Computed values

HSE06-D3(BJ)//r²SCAN+rVV10 gives the reaction [C2H3O2]* + Ru(PhEt)(Et-chd) → [C2H3O2]Ru(PhEt)* + Et-chd (Ru(PhEt)(Et-chd) = (1-ethyl-1,4-cyclohexadiene)(ethylbenzene)ruthenium) at a full inhibitor layer of acetic acid (bound by AcOH + OH* → C2H3O2* + H2O; 3.4 per nm²), less one molecule per cell, on amorphous SiO2 with 4.1 OH/nm² (surface cell area 1.45 nm²) (remark: not checked against measurements; from a constrained structure, not a true saddle; one patch of a glass that a learned potential made; the products lie above the transition state; the slab has a lower form) a transition-state energy (relative to the separated reactants) of 1.69 eV.
DD-RSH-CAM gives Ni on In's site in zinc-blende InP [F-43m] (remark: a further charge may be stable; this method missed its lab check) a highest stable charge of 0.00 e and a lowest stable charge of -1 e.
r²SCAN+rVV10 predicts that butanal adsorbed on bare W(110) (molecular adsorption, coverage 0.88 nm⁻²) has a shortest bond from adsorbate C to surface W of 2.24 Å, a shortest bond from adsorbate O to surface W of 2.07 Å, a shortest bond from adsorbate H to surface W of 2.06 Å, a largest change in C-O bond length on adsorption of 0.237 Å, a largest change in C-H bond length on adsorption of 0.059 Å and a largest change in C-C bond length on adsorption of 0.011 Å.
ωB97M(2) with measured sublimation enthalpies predicts that the reaction RuCp2(g) + chd(g) → Ru(s) + C6H6(g) + 2 CpH(g) (chd: 1,3-cyclohexadiene) (remark: the same calculation in ωB97M-V missed its lab check) has a reaction enthalpy at 298 K of 0.61 eV.
BEEF-vdW on rev-vdW-DF2 geometries predicts that an ordered monolayer of the carboxylic acid C3H6O2 (R-COOH → RCOO* + ½ H2, R = ethyl) on clean Cu(100) (remark: not checked against measurements; a small difference, which magnifies errors) has a reaction energy per added molecule (on going from 3.94 to 4.51 per nm², negative if favourable) of -1.1 eV and a reaction energy per added molecule (on going from 4.51 to 5.26 per nm², negative if favourable) of -0.6 eV.
ωB97X-D3(BJ) predicts that gaseous SiH2(py)⁺ (doublet, cation of: dihydrido(pyridine)silicon) has a Hirshfeld charge on the Si atom of 0.43 e, a Hirshfeld charge on each lone H on the central Si of -0.03 e, a Hirshfeld charge on the pyridine ligand of 0.63 e, a Hirshfeld spin population on the Si atom of 0.80, a Hirshfeld spin population on each lone H on the central Si of 0.06 and a Hirshfeld spin population on the pyridine ligand of 0.10.
transition-state theory on RPBE//r²SCAN+rVV10 gives the ligand transfer F* + SOCl2 → Cl* + SOFCl, which hands Cl to a top In atom (originally bonded to 3 O and 3 F) on F-covered bixbyite In2O3(111) with 3.4 F atoms per nm² (1.78 nm² supercell) (remark: r2SCAN+rVV10 missed its lab check on barriers; a higher saddle may lie on the way; the barrier may be largely the molecule's release from another site; the products lie above the transition state) a log10 of the rate of crossing the barrier in s⁻¹ (from the gas at 1 Torr, per free site, 150 °C) of -17.2, a log10 of the rate of crossing the barrier in s⁻¹ (from the gas at 1 Torr, per free site, 250 °C) of -13.9 and a log10 of the rate of crossing the barrier in s⁻¹ (from the gas at 1 Torr, per free site, 350 °C) of -11.6.
PBE0-D3(BJ)//ωB97X-D3(BJ) predicts that the gas-phase dissociative ionization e⁻ + AlEtCl2 → AlCl2⁺ + C2H5 + 2 e⁻ (remark: not checked against measurements) has a thermochemical threshold energy at 0 K of 11.11 eV.
r²SCAN-D4/SMD//B3LYP-D4 gives the hydrolytic cleavage of the Si-O bond in aqueous Si(OSiH3)(CH3)2-OSiH3 (a cluster representing a low-k OSG dielectric) (+3 explicit H2O, pure H2O, associative, not the lowest path found) (remark: this method missed its lab check) a Gibbs energy barrier at 25 °C (largest rise from the reactants or any minimum reached first) of 118.1 kJ/mol.
DD-PBE0 predicts that O at an interstitial site in amorphous In-Ga oxide (In:Ga = 1:1 at. ratio) (at a site where it rests at charge 0 as a peroxide ion, with O bonded to Ga at 1.95 Å, and O bonded to Ga at 1.92 Å, Ga at 1.96 Å) (remark: a learned potential made the glass; not checked against measurements, and a related check on crystals missed; one site in one model) has a transition level below conduction band (0/-2) of 1.35 eV and a transition level above valence band (0/-2) of 2.36 eV.
PBEsol predicts that the band of the in-plane vibration of H bonded to three Mo (mixed with the up-and-down vibration of H bonded to three Mo; the higher in wavenumber of 2 such; one mode per cell) at the reacting site before the step F* + H* → HF (earlier: HF dissociates at a bond to H) on bare Mo(110) (1.1 nm² cell) (remark: such values missed their lab check in r2SCAN+rVV10) has a harmonic wavenumber of 875 cm-1.
scalar-relativistic MP2 gives a single gas-phase pair of neutral Se and Sb atoms (lowest electronic state found, relative to the separated-atom limit) (remark: not checked against measurements) an interaction energy (0.35 Å apart) of 7012.0 eV, an interaction energy (0.8 Å apart) of 523.6 eV, an interaction energy (0.9 Å apart) of 319.4 eV, an interaction energy (1 Å apart) of 199.4 eV, an interaction energy (1.1 Å apart) of 128.0 eV and an interaction energy (1.2 Å apart) of 83.75 eV.
HSE06 on r²SCAN geometries predicts that a Ga atom (bonded to 4 O; 3.22 Å from the defect) at an O vacancy (charge 0; the missing O was bonded to 2 Ga and 1 Zn; nearest metals Zn at 1.4 Å, Ga at 1.6 Å, Ga at 2.6 Å, Ga at 3.2 Å and Zn at 3.5 Å) in amorphous InGaZnO4 generated with a cooling rate of 3 K/ps (remark: such values missed their lab check; a learned potential made the glass; the sign means little, as η is near 1) has a quadrupole coupling C_Q of ⁷¹Ga of 13.9 MHz.
r²SCAN+rVV10 predicts that wurtzite AlN with Ga on 16.7% of the cation sites (stress-free, one quasi-random Al40Ga8N48 cell) has a density of 3.794 g/cm³, an effective polar phonon frequency (perpendicular to c) of 657 cm-1 and an effective polar phonon frequency (along c) of 609 cm-1.
rev-vdW-DF2 predicts that the reaction of gaseous MoCl5 with 13/12 Si3H8(g) to give solid MoSi2, 5/4 SiCl4(g) and 13/3 H2(g) (remark: this method missed its lab check, putting depositions too far uphill) has an electronic reaction energy of -5.26 eV, a reaction free energy with each gas at 1 bar (200 °C) of -6.80 eV, a reaction free energy with each gas at 1 bar (300 °C) of -7.09 eV and a reaction free energy with each gas at 1 bar (400 °C) of -7.37 eV.
r²SCAN+rVV10 gives a C atom (bonded to 3 H and C) of intact adsorbed EtSH on amorphous HfO2 with 6.7 OH groups/nm² (surface coverage 0.84 nm⁻²) (remark: one small patch, and a learned potential made the glass) a bond length C-H of 1.09 Å, a bond length C-C of 1.52 Å and a height above the adsorbate-free surface's top heavy atom of -0.2 Å.